Computed values

* Li2ZnGeTe4 (I-4, #82): r2SCAN+rVV10 (remark: doubtful: it includes the strain energy of another functional's geometry) heat of formation -0.6 eV atom⁻¹
* HfCuSi2 (P4/nmm): r2SCAN+SOC heat of formation -0.5 eV atom⁻¹
* Li2TeI3Br3 (Cm, #8): DFT-LDA heat of formation -1.1 eV atom⁻¹
* MoSiN2 (P3m1, #156): PET-MAD-S 1.6 (machine-learned potential) heat of formation -0.8 eV atom⁻¹
* VFe4AlPb2 (R-3m, #166): DFT-LDA (remark: doubtful: it includes the strain energy of another functional's geometry) heat of formation 0.2 eV atom⁻¹
* MgAg2SnSe4 (I-42m, #121): r²SCAN heat of formation -0.6 eV atom⁻¹
* MgAgInTe3 (Cm, #8): BLYP+SOC (remark: doubtful: it includes the strain energy of another functional's geometry) heat of formation -0.6 eV atom⁻¹
* SrOsRuO6 (P312, #149): r²SCAN (remark: doubtful) heat of formation -1.6 eV atom⁻¹
* PbSiO4 (I-4): rSCAN heat of formation -1.8 eV atom⁻¹
* Rh4As4Te3S (Cm, #8): r2SCAN+D3(BJ)-ATM heat of formation -0.6 eV atom⁻¹
* Li5AgSb2O8 (P-4): AM05 heat of formation -1.4 eV atom⁻¹
* Sc2YN3 (P21/m, #11): r2SCAN+rVV10 (remark: doubtful: it includes the strain energy of another functional's geometry) heat of formation -2.2 eV atom⁻¹